First-principles data

compound; symmetry; system; method; remark; formation energy [eV/atom]; observed
MgHgPt3Si; R3m; -; LDA; doubtful: it includes the strain energy of another functional's geometry; -0.7; -
Rh4Co2In2BC; I4/mmm; -; PBEsol; -; -0.2; -
ordered Ti₁.₅Hf₁.₅V; Immm, no. 71; -; PBEsol; -; 0.2; -
La₄NbAs₂Te; P2/m, no. 10; -; r²SCAN+SOC; -; -0.9; -
ScTaPd6; Cmmm; -; PET-OMat-S (machine-learned potential); -; -0.7; -
Cu₂CdSnSe₄; Pmm2, no. 25; -; PBEsol; -; -0.3; -
RhSn; C2/m, no. 12; -; PBEsol; -; -0.4; -
CaZr₄N₅; I4/m, no. 87; -; HSE06; -; -1.7; -
Ir₄Rh₄Zn₄Al₃In; P4̄2m, no. 111; -; HSE06; -; -0.8; -
Lu₄CSeS; Imma, no. 74; -; PBEsol; -; -1.2; -
GeSb₂Se₂Te₂; R3̄m, no. 166; -; WC; doubtful: it includes the strain energy of another functional's geometry; 0.0; -
U₃O₈; Cmmm, no. 65; initialized in the C222 phase; PBEsol; -; -3.1; U3O8 (orthorhombic, Amm2): formation enthalpy -3574.8 kJ/mol, or -3.3682 eV/atom (298 K)
ZnPb4Se4Te; I4mm; -; r2SCAN; -; -0.5; -
MnNi₆Hg; P4/mmm, no. 123; -; SevenNet-l3i5 (machine-learned potential); -; 0.1; -
Rb₃TaSe₃Te; Cmc2₁, no. 36; -; LDA; doubtful: it includes the strain energy of another functional's geometry; -1.1; -
Ca₆SnSiO₂; P4/mmm, no. 123; -; SevenNet-l3i5 (machine-learned potential); -; -1.5; -
LaCoPtSi₂; P4/nmm, no. 129; FM ordering; OFR2; doubtful: it includes the strain energy of another functional's geometry; -0.9; -
C₄H₈N₁₂O₆; P2₁/c, no. 14; -; rVV10; -; -0.1; -
HfV₃Pb₂C₂; P3m1, no. 156; -; PBEsol; -; -0.3; -
MgZrBi; P4/nmm, no. 129; -; PBEsol; -; -0.4; -
ZnCdHg4S2Se4; Cm; -; vdW-DF2; -; -0.3; -
ZnAlPSe; R3m, no. 160; -; optPBE-vdW; -; -0.7; -
Hf₄WSe₅Te₅; P3m1, no. 156; -; PET-OMat-S (machine-learned potential); doubtful: it includes the strain energy of another functional's geometry; -0.8; -
Hf₄InC₂Sb; P6̄m2, no. 187; -; HSE06; doubtful: it includes the strain energy of another functional's geometry; -0.9; -
TaPt₂Se₃Te₃; Cm, no. 8; -; optB88-vdW; doubtful: it includes the strain energy of another functional's geometry; -0.3; -
Li₃SbO₄; P4̄3n, no. 218; -; LDA; doubtful: it includes the strain energy of another functional's geometry; -1.9; -
LiZn₅Ga₄; R3̄m, no. 166; -; r2SCAN; -; 0.1; -
BaPbBi₂; Cmcm, no. 63; -; r2SCAN; -; -0.5; -
ordered W₀.₅Mo₀.₅Se₂; Amm2, no. 38; -; mBEEF; doubtful: it includes the strain energy of another functional's geometry; -0.5; -
87R-SiC; -; -; PET-OMAD-S (machine-learned potential); -; -0.3; SiC (phase not stated): formation enthalpy -15 kcal/mol (298 K)
MgIrNiGa; F4̄3m, no. 216; -; PBEsol; -; -0.4; -
CdPt₄PdSb; P4/mmm, no. 123; -; SCAN; doubtful: it includes the strain energy of another functional's geometry; -0.3; -